| crystal | method | result |
|---|---|---|
| NbSe2(0001) (P63/mmc)/SiO2(10-10) (P3221) stack | r²SCAN+rVV10 | shortest interfacial contact distance 1.86 Å |
| Ta2Ni(101) (I4/mcm)/BN(110) (F-43m) stack | r²SCAN+rVV10 | shortest interfacial contact distance 2.04 Å; interface dipole Δ -0.76 eV |
| NiTe2(0001) (P-3m1)/Li2Te(111) (Fm-3m) stack | r²SCAN+rVV10 | shortest interfacial contact distance 2.95 Å; interface dipole Δ 0.72 eV |
| YSi2(001) (I41/amd)/SiO2(001) (I-42d) stack | r²SCAN+rVV10 | shortest interfacial contact distance 1.71 Å; interface dipole Δ -1.79 eV |
| TaMoN(001) (P4/nmm)/AlSb(100) (F-43m) stack | r²SCAN+rVV10 | shortest interfacial contact distance 1.92 Å; interface dipole Δ -1.90 eV |
| P63/mmc Zn(0001) on I-42d CuGaSe2(101) | r²SCAN+rVV10 | shortest interfacial contact distance 2.41 Å; interface dipole Δ -0.42 eV |
| HfN(100) (Fm-3m)/MgBr2(0001) (P-3m1) stack | r²SCAN+rVV10 | shortest interfacial contact distance 3.11 Å; interface dipole Δ 0.00 eV |
| BaTe(100) (Fm-3m)/SiC(100) (F-43m) stack | r²SCAN+rVV10 | shortest interfacial contact distance 2.17 Å |
| TiB2(0001) (P6/mmm)/HfO2(001) (P42/nmc) stack | r²SCAN+rVV10 | shortest interfacial contact distance 2.06 Å; interface dipole Δ 1.07 eV |
| Ta3S2(010) (Aem2)/AlN(11-20) (P63mc) stack | r²SCAN+rVV10 | shortest interfacial contact distance 2.56 Å; interface dipole Δ -0.19 eV |
| CrB4(101) (Pnnm)/BaI2(100) (Pnma) stack | r²SCAN+rVV10 | shortest interfacial contact distance 2.73 Å; interface dipole Δ 0.59 eV |
| Fm-3m Ni(110) on Aea2 Si2CN4(100) | r²SCAN+rVV10 | shortest interfacial contact distance 1.87 Å; interface dipole Δ -1.08 eV |
| YGe(001) (Cmcm)/Si3Ge(210) (P-4m2) [diamond structure (310)] stack | r²SCAN+rVV10 | shortest interfacial contact distance 2.45 Å; interface dipole Δ -1.33 eV |
| PdAs2(111) (Pa-3)/SrF2(111) (Fm-3m) stack | r²SCAN+rVV10 | shortest interfacial contact distance 2.33 Å; interface dipole Δ 1.09 eV |
| Hf2S(0001) (P63/mmc)/Li3PO4(100) (Pnma) stack | r²SCAN+rVV10 | shortest interfacial contact distance 2.30 Å; interface dipole Δ 2.34 eV |
| PdSb2(100) (Pa-3)/ScNiBi(100) (F-43m) stack | r²SCAN+rVV10 | shortest interfacial contact distance 2.80 Å; interface dipole Δ 1.07 eV |
| MoB(001) (I41/amd)/CdSe(10-10) (P63mc) stack | r²SCAN+rVV10 | shortest interfacial contact distance 2.13 Å; interface dipole Δ -0.16 eV |
| Ti(0001) (P63/mmc)/Cu2O(111) (Pn-3m) stack | r²SCAN+rVV10 | shortest interfacial contact distance 1.91 Å; interface dipole Δ 0.12 eV |
| WSi2(001) (I4/mmm)/BaTiF6(10-10) (R-3m) stack | r²SCAN+rVV10 | shortest interfacial contact distance 1.75 Å; interface dipole Δ 0.08 eV |
| Pm-3m TiIr3(110) on I41/amd ScVO4(101) | r²SCAN+rVV10 | shortest interfacial contact distance 2.07 Å; interface dipole Δ 1.12 eV |
| Ag3Sn(100) (Pmmn)/ZnSiO3(100) (C2/c) stack | r²SCAN+rVV10 | shortest interfacial contact distance 2.18 Å |
| PdTe2(0001) (P-3m1)/TiO2(101) (I41/amd) stack | r²SCAN+rVV10 | shortest interfacial contact distance 2.99 Å; interface dipole Δ -0.40 eV |
| TbAs(100) (Fm-3m)/Bi2Se3(0001) (R-3m) stack | r²SCAN+rVV10 | shortest interfacial contact distance 3.10 Å; interface dipole Δ -0.72 eV |
| Ti(10-11) (P63/mmc)/TiCoSb(110) (F-43m) stack | r²SCAN+rVV10 | shortest interfacial contact distance 2.31 Å; interface dipole Δ 0.04 eV |
| Mg(0001) (P63/mmc)/GaN(111)A (F-43m) stack | r²SCAN+rVV10 | shortest interfacial contact distance 1.98 Å; interface dipole Δ -1.57 eV |
| TiSi2(001) (Cmcm)/MoSe2(0001) (P63/mmc) stack | r²SCAN+rVV10 | shortest interfacial contact distance 2.70 Å; interface dipole Δ 0.15 eV |
| I41md NbP(101) on Fd-3m Mg2GeO4(110) | r²SCAN+rVV10 | shortest interfacial contact distance 1.95 Å; interface dipole Δ -0.41 eV |
| LaTe(100) (Fm-3m)/Cu2ZnGeSe4(001) (I-42m) stack | r²SCAN+rVV10 | shortest interfacial contact distance 2.67 Å; interface dipole Δ -1.61 eV |
| Fm-3m LiH(100) on Fdd2 Au2O3(110) | r²SCAN+rVV10 | shortest interfacial contact distance 0.99 Å; interface dipole Δ -3.16 eV |
| NdSe(100) (Fm-3m)/ZrSi2(010) (Cmcm) stack | r²SCAN+rVV10 | shortest interfacial contact distance 2.85 Å; Φ(NdSe) − Φ(ZrSi2) -2.67 eV |
| SiTe2(0001) (P-3m1)/Sr3SiO5(110) (P4/ncc) stack | r²SCAN+rVV10 | shortest interfacial contact distance 1.93 Å; interface dipole Δ 1.41 eV |
| TiAl3(101) (I4/mmm)/InSiTe3(0001) (P-31m) stack | r²SCAN+rVV10 | shortest interfacial contact distance 2.54 Å; interface dipole Δ -0.12 eV |